{"compound": "LiNbO3-type MgTiO₃", "system": "uniaxial strain ε = +1.5% along [11̄00]", "method": "SevenNet-0 (machine-learned potential)", "E_strain [meV/atom]": 1.344, "stress along the uniaxial loading direction (positive for tension) [GPa]": 2.704}
{"compound": "W₂MoSe₄Te₂", "space_group": "P3m1, trigonal", "system": "+1.5% biaxial strain in (0001), no Poisson relaxation", "method": "rev-vdW-DF2", "E_strain [meV/atom]": 5.871, "average in-plane normal stress (+ tensile, − compressive) [GPa]": 2.769}
{"compound": "CrRh₃", "space_group": "Pm3̄m, cubic", "system": "(001)-plane biaxial strain: -2%", "method": "MACE-MPA-0 (machine-learned potential)", "E_strain [meV/atom]": 17.13, "average in-plane normal stress (+ tensile, − compressive) [GPa]": -10.20}
{"compound": "MnGaGe", "space_group": "P4/nmm", "system": "+2.4% biaxial strain in the (001) plane", "method": "WC", "E_strain [meV/atom]": 13.36, "average in-plane normal stress (+ tensile, − compressive) [GPa]": 5.571}
{"compound": "CoCuAuNi₂", "space_group": "P4mm, tetragonal", "system": "(001)-plane biaxial strain: -1.6%", "method": "EAM (force field)", "E_strain [meV/atom]": 2.179, "average in-plane normal stress (+ tensile, − compressive) [GPa]": -1.887}
{"compound": "CuGaO₂", "space_group": "Pna2₁, orthorhombic", "system": "(010)-plane biaxial strain: -2.4%", "method": "r²SCAN", "E_strain [meV/atom]": 5.497, "average in-plane normal stress (+ tensile, − compressive) [GPa]": -3.065}
{"compound": "TiNbGe₂Si₂", "space_group": "C2, monoclinic", "system": "uniaxial strain ε = -1.6% along [010]", "method": "PET-OMAD-S (machine-learned potential)", "E_strain [meV/atom]": 3.001, "stress along the uniaxial loading direction (positive for tension) [GPa]": -4.052}
{"compound": "MnSn₂", "space_group": "I4/mcm, tetragonal", "system": "uniaxial strain ε = +1.6% along [001]", "method": "SevenNet-l3i5 (machine-learned potential)", "E_strain [meV/atom]": 1.624, "stress along the uniaxial loading direction (positive for tension) [GPa]": 1.561}
{"compound": "ordered In₀.₂₅Al₀.₅Ga₀.₂₅Sb₀.₇₅As₀.₂₅", "space_group": "Pm, monoclinic", "system": "(001)-plane biaxial strain: +2%", "method": "PBEsol", "E_strain [meV/atom]": 7.005, "average in-plane normal stress (+ tensile, − compressive) [GPa]": 1.906}
{"compound": "Fe₁₃Ge₃", "space_group": "Pm3̄m, cubic", "system": "+1.5% biaxial strain in (001), no Poisson relaxation", "method": "r²SCAN", "remark": "doubtful", "E_strain [meV/atom]": 4.789, "average in-plane normal stress (+ tensile, − compressive) [GPa]": 4.441}
{"compound": "Rb₂K₂CdBi₂", "space_group": "R3̄m, rhombohedral", "system": "(101̄0)-plane biaxial strain: +1%", "method": "PBEsol", "E_strain [meV/atom]": 0.603, "average in-plane normal stress (+ tensile, − compressive) [GPa]": 0.238}
{"compound": "TiPdGe", "space_group": "Pnma", "system": "+0.5% uniaxial strain along [001]", "method": "r²SCAN", "E_strain [meV/atom]": 0.244, "stress along the uniaxial loading direction (positive for tension) [GPa]": 1.063}
{"compound": "BTe₃O₃F₁₅", "space_group": "P6₃/m, hexagonal", "system": "(0001)-plane biaxial strain: +3%", "method": "PET-OMAD-S+D3(BJ) (machine-learned potential)", "E_strain [meV/atom]": 2.105, "average in-plane normal stress (+ tensile, − compressive) [GPa]": 0.591}
{"compound": "Ba₂SiO₄", "space_group": "P2₁/m, monoclinic", "system": "(100)-plane biaxial strain: -1.2%", "method": "MACE-MPA-0+D3(BJ) (machine-learned potential)", "E_strain [meV/atom]": 1.464, "average in-plane normal stress (+ tensile, − compressive) [GPa]": -1.103}
{"compound": "CoRh₃Cu₄Al₈", "space_group": "Imm2, orthorhombic", "system": "(001)-plane biaxial strain: -0.75%", "method": "PET-OMat-S (machine-learned potential)", "E_strain [meV/atom]": 1.548, "average in-plane normal stress (+ tensile, − compressive) [GPa]": -2.507}
{"compound": "NaAuO₂", "space_group": "Cmcm, orthorhombic", "system": "uniaxial strain ε = +2% along [010]", "method": "PBEsol", "E_strain [meV/atom]": 1.714, "stress along the uniaxial loading direction (positive for tension) [GPa]": 1.944}
{"compound": "Au₈Ag", "space_group": "I4/mmm, tetragonal", "system": "uniaxial strain ε = -0.5% along [110]", "method": "PET-OMat-S (machine-learned potential)", "remark": "doubtful: it relaxed to a cell whose proportions differ from the given one's by over 8%", "E_strain [meV/atom]": 0.074, "stress along the uniaxial loading direction (positive for tension) [GPa]": -0.186}
{"compound": "ScNi4Zn", "space_group": "F-43m", "system": "+1.5% biaxial strain in the (001) plane", "method": "MACE-MPA-0 (machine-learned potential)", "E_strain [meV/atom]": 3.409, "average in-plane normal stress (+ tensile, − compressive) [GPa]": 2.761}
{"compound": "PuCo₃", "space_group": "R3̄m, rhombohedral", "system": "(0001)-plane biaxial strain: +1.5%", "method": "PET-OMat-S (machine-learned potential)", "E_strain [meV/atom]": 5.283, "average in-plane normal stress (+ tensile, − compressive) [GPa]": 3.820}
{"compound": "Sc₂S₂Se", "space_group": "Immm, orthorhombic", "system": "strained +4.5% in shear between [001] and [100]", "method": "PET-MAD-S 1.6 (machine-learned potential)", "E_strain [meV/atom]": 6.338, "shearing stress [GPa]": 1.983}
{"compound": "La₄Y₃AlO₁₂", "space_group": "P1̄, triclinic", "system": "(100)-plane biaxial strain: -1.2%", "method": "PET-OMAD-S (machine-learned potential)", "E_strain [meV/atom]": 2.560, "average in-plane normal stress (+ tensile, − compressive) [GPa]": -2.452}
{"compound": "N-Nb2O5", "space_group": "C2/m", "system": "+3% biaxial strain in the (100) plane, other dimensions held", "method": "r²SCAN+rVV10", "E_strain [meV/atom]": 28.65, "average in-plane normal stress (+ tensile, − compressive) [GPa]": 10.17}
{"compound": "ordered AgCuAl₀.₅In₀.₅GaSe₂Te₂", "space_group": "C2, monoclinic", "system": "(100)-plane biaxial strain: +1%", "method": "r²SCAN", "E_strain [meV/atom]": 1.466, "average in-plane normal stress (+ tensile, − compressive) [GPa]": 0.912}
{"compound": "Cu2SiSe3", "space_group": "Cc", "system": "-2.4% biaxial strain in the (010) plane", "method": "PBEsol", "E_strain [meV/atom]": 9.926, "average in-plane normal stress (+ tensile, − compressive) [GPa]": -3.237}